Crystal  Space group  Case  Theory  Remark  Total spin-up minus spin-down population of the Al atoms [electrons]  Total spin-up minus spin-down population of the Hf atoms [electrons]  Total spin-up minus spin-down population of the N atoms [electrons]  Total spin-up minus spin-down population of the Si atoms [electrons]
wurtzite AlN  P6_3mc, No. 186  silicon–hafnium complex (Si_Al–Hf_Al), +1 charge state, S = 1/2, symmetry close to C1  DD-PBE0 on HSE06 geometries  sensitive to the k-mesh  0.22  0.48  0.27  0.02